formula, symmetry, functional, shear modulus [GPa], tensile modulus [GPa]
LaNiIn, P-62m, r2SCAN, 26, 69
Tl2Ba2CaCu2O8, I4/mmm, r2SCAN, 38, 100
SnVO4, Cmmm, r2SCAN+U+rVV10, 117, 302
Zr2TcFe3, P63/mmc, r2SCAN, 65, 171
Er2FeOs3, P6_3/mmc, r2SCAN, 51, 142
Er2Rh2Th2HfO12, C2/m, r2SCAN, 76, 200
RhAl2, Fd-3m, r2SCAN, 67, 173
Li4Ni3Sn3Sb2O16, Cm, r2SCAN+U, 73, 185
Mg6SeS5, C2/m, r2SCAN, 55, 134
TiVSiC, P-3m1, r2SCAN, 135, 328
La12Ni6Cd, Im-3, r2SCAN, 14, 37
Sr3Ag3Cd2, Cmcm, r2SCAN, 13, 36